DFT results

[DFT (LDA)] MgCu2-type Al2Ca, indium atom occupying an aluminum lattice site, 1/16 substitution (remark: doubtful: it includes the strain energy of another functional's geometry): substitution energy E_sub = -0.06 eV
[LAK] Ge2Si [Pmn21], antimony atom occupying a germanium lattice site (next to 3 Ge and 1 Si), 1/16 substitution (remark: doubtful: it includes the strain energy of another functional's geometry): substitution energy E_sub = 1.21 eV
[PBE+D3(BJ)] NbMoS2Se2 [P-6m2], P substituting for Se, 1 in 8: substitution energy E_sub = 1.36 eV
[DFT-PBE] α-N4Si3, sulfur atom occupying a nitrogen lattice site (site 2 of 4), 1/16 substitution (remark: doubtful): substitution energy E_sub = 5.79 eV
[PET-OMat-S (machine-learned potential)] ScAlN2 [P-3m1], Hf substituting for Sc (site 1 of 2), 1 in 12: substitution energy E_sub = -0.08 eV
[PET-OMat-S (machine-learned potential)] MoN2Ta [P3], vanadium atom occupying a molybdenum lattice site (site 2 of 3), 1/9 substitution: substitution energy E_sub = -1.55 eV
[optB88-vdW] ordered Sn0.125Ge0.875Se [Cm], bismuth atom occupying a selenium lattice site (site 6 of 6), 1/16 substitution (remark: doubtful: it includes the strain energy of another functional's geometry): substitution energy E_sub = 1.95 eV
[DFT-PBEsol] W2MoN3 [P-6m2], Ta substituting for W, 1 in 8: substitution energy E_sub = -2.20 eV
[DFT-PBEsol] Cu3Au-type HfIr3, zirconium atom occupying a hafnium lattice site, 1/8 substitution: substitution energy E_sub = 0.26 eV
[PET-OMat-S (machine-learned potential)] AlAsGa2Sb2 [Imm2], silicon atom occupying an aluminum lattice site, 1/5 substitution: substitution energy E_sub = 1.20 eV
[PBE+D3(BJ)] BiSb3Se3Te3 [Cm], bromine atom occupying a selenium lattice site (next to 6 Sb), 1/9 substitution: substitution energy E_sub = -0.02 eV
[DFT-PBEsol] ordered In0.5Ga0.5AlO3 [P-3m1], cadmium atom occupying an aluminum lattice site, 1/8 substitution: substitution energy E_sub = 7.50 eV
[PBE+D3(BJ)] ordered Hf0.2Ti0.8Se2 [P-3m1], antimony atom occupying a titanium lattice site (site 2 of 2), 1/12 substitution: substitution energy E_sub = 3.31 eV
[DFT-PBEsol] InO4ScZn [R3m], boron atom occupying a zinc lattice site, 1/4 substitution: substitution energy E_sub = -0.30 eV
[MACE-MPA-0 (machine-learned potential)] C2Hf5N3 [C2/m], oxygen atom occupying a nitrogen lattice site (site 2 of 2), 1/9 substitution: substitution energy E_sub = -1.63 eV
[DFT-PBE] Al2N3Y [P-3m1], lead atom occupying an aluminum lattice site, 1/8 substitution: substitution energy E_sub = 6.13 eV
[r²SCAN+D3(BJ)-ATM] C2NbSi [P3m1], tantalum atom occupying a niobium lattice site (site 2 of 2), 1/8 substitution: substitution energy E_sub = -0.17 eV
[revPBE+D3(BJ)] ordered Ga0.6Al0.4As [R3m], phosphorus atom occupying an arsenic lattice site (site 1 of 5), 1/20 substitution (remark: doubtful: it includes the strain energy of another functional's geometry): substitution energy E_sub = -0.21 eV
[DFT-PBE] C3Ta2Ti [C2/m], nitrogen atom occupying a carbon lattice site (next to 6 Ta), in-plane biaxial strain of -0.75%, (11-20) orientation (pseudocubic {110}), 1-in-12 substitution: substitution energy E_sub = -0.71 eV
[DFT-PBE] Au3CuSn4 [P-3m1], indium atom occupying a tin lattice site (next to 3 Au and 3 Cu), 1/16 substitution: substitution energy E_sub = -0.03 eV
[DFT (LDA)] PtSe8Sn3 [P2/m], gallium atom occupying a tin lattice site (site 3 of 3), 1/6 substitution (remark: doubtful: it includes the strain energy of another functional's geometry): substitution energy E_sub = -0.10 eV
[AM05] O6PbSrTi2 [I4mm], silver atom occupying a lead lattice site, 1/4 substitution (remark: doubtful: it includes the strain energy of another functional's geometry): substitution energy E_sub = 3.98 eV
[DFT-PBE] ordered W0.75Mo0.25N [P-6m2], fluorine atom occupying a nitrogen lattice site (next to 6 W), 1/12 substitution: substitution energy E_sub = 0.95 eV
[MACE-MPA-0+D3(BJ) (machine-learned potential)] ordered Ga0.5Al0.5As [P3m1], cadmium atom occupying a gallium lattice site (site 3 of 3), 1/9 substitution: substitution energy E_sub = 1.09 eV
[DFT-PBEsol] Ba3Hf2O9Zr [P4/mmm], bismuth atom occupying a hafnium lattice site, 1/4 substitution (remark: doubtful): substitution energy E_sub = 8.30 eV
[r²SCAN+D3(BJ)] CuPt-ordered InGaAs2 [R3m], Cd substituting for Ga, 1 in 7: substitution energy E_sub = 0.93 eV
[DFT-PBEsol] KO3Ta [Pm-3m], nitrogen atom occupying an oxygen lattice site, 1/24 substitution: substitution energy E_sub = 5.30 eV
[PET-OMat-S (machine-learned potential)] Ge3N8Si2Zr [Imm2], tin atom occupying a germanium lattice site (6-fold site), 1/6 substitution: substitution energy E_sub = 0.95 eV
[DFT (r2SCAN)] zinc-blende InSb [F-43m], Cd substituting for In, 1 in 16: substitution energy E_sub = 0.49 eV
[PET-OMat-S (machine-learned potential)] bcc Li, silver substitutional, 1/54 substitution: substitution energy E_sub = -0.60 eV
[PET-OMat-S+D3(BJ) (machine-learned potential)] BeI2 [C2/c], copper atom occupying a beryllium lattice site, 1/10 substitution: substitution energy E_sub = 1.52 eV
[WC] As5In6P [P2], tin atom occupying an arsenic lattice site (site 3 of 3), 1/10 substitution (remark: doubtful: it includes the strain energy of another functional's geometry): substitution energy E_sub = 1.25 eV